Simulation summary

At the PBEsol with the coupling to phonons level, tetragonal KSrPd2H4 (potassium strontium palladium hydride) (P4/mmm) shows a γ of 3.94 mJ/(mol K²). According to PBEsol with the coupling to phonons, trigonal LaTh2Sb3 (lanthanum thorium antimonide) (P-3m1) has a γ of 10.49 mJ/(mol K²). According to PBEsol with the coupling to phonons, Ta3Re3Si2B (P-62m) has a γ of 15.90 mJ/(mol K²). At the PBEsol with the coupling to phonons level, CaRh6SiP3 (P-6m2) shows a γ of 14.72 mJ/(mol K²).